First-principles data

hexagonal Nb9B2N8 [P-6m2] by r²SCAN → calculated density 7.98 g cm⁻³, energy above the convex hull of competing phases 45 meV atom⁻¹, cohesive energy 6.93 eV per atom, electronic DOS g(EF) 0.19 per eV per atom
rhombohedral Ba3PbZrS6 [R-3c] by r²SCAN → calculated density 4.86 g cm⁻³, energy above the convex hull of competing phases -24 meV atom⁻¹, cohesive energy 4.95 eV per atom
Pu2C3-type yttrium sesquicarbide by r2SCAN+rVV10 → calculated density 5.11 g cm⁻³, energy above the convex hull of competing phases 60 meV atom⁻¹, cohesive energy 6.79 eV per atom, electronic DOS g(EF) 0.25 per eV per atom; vs experimental value: density 5.09 g/cm³ (Pu2C3 type, X-ray density; prepared at 70 kbar, 1300 C, X-ray diffraction)
cubic Cs8PdI6 [Pm-3m] by r2SCAN+rVV10 → calculated density 4.37 g cm⁻³, energy above the convex hull of competing phases 45 meV atom⁻¹, cohesive energy 2.69 eV per atom
rhombohedral Ba3NdInO6 [R-3c] by HSE06 → calculated density 6.29 g cm⁻³, energy above the convex hull of competing phases 131 meV atom⁻¹
Lu2Ru [I4/mmm] by r²SCAN → calculated density 10.94 g cm⁻³, cohesive energy 5.42 eV per atom, electronic DOS g(EF) 0.375 per eV per atom
trigonal CsHf12In3Bi3 [P-3m1] by r2SCAN+rVV10 → calculated density 11.43 g cm⁻³, energy above the convex hull of competing phases 4 meV atom⁻¹, cohesive energy 5.34 eV per atom, electronic DOS g(EF) 0.67 per eV per atom
tetragonal Pd2FeAl [I4/mmm] by r²SCAN → calculated density 8.73 g cm⁻³, energy above the convex hull of competing phases 118 meV atom⁻¹, cohesive energy 4.62 eV per atom, electronic DOS g(EF) 0.57 per eV per atom